Simulation summary

FeHfTaO6 [P42nm] was studied in r2SCAN+U shifted to the HSE06 gap, where its photon energy hν at the 1 per micron onset of direct absorption equals 3.94 eV, its computed optical absorption onset relative to Eg equals 0.31 eV, its photon energy hν at the 10 per micron onset of direct absorption equals 4.24 eV, its direct optical absorption coefficient α at λ = 589 nm equals 0.00 per μm and its ideal solar cell efficiency for a 0.5 μm thick absorber with direct absorption only equals 0.1 %.